Calculated properties

At the PBEsol on HSE06 geometries level, a H–vacancy defect pair (H<sub>i</sub>–V<sub>O</sub>) in hexagonal La<sub>2</sub>O<sub>3</sub> (charge -3, spin 1, on the O site with 4 La at a mean 2.39 Å, about C3v symmetry, nucleus: La with 7 O at 2.37 to 2.79 Å, 3.87 Å from the atom with the most spin, mean of 3 alike) (remark: hardly checked against measurements for such a metal; not fully relaxed; the orbital term is left out, and may be large; the isotropic part lacks core polarization) shows a ¹³⁹La isotropic hyperfine coupling constant of 1.68 MHz and a ¹³⁹La dipolar hyperfine term A<sub>dip</sub> (A∥ = A<sub>iso</sub> + 2A_dip) of 1.58 MHz.